## NbRu3O8 (Cmmm), under 6 GPa
r2SCAN results
DOS near E_F (about ±0.4 eV): 0.479 states/eV per atom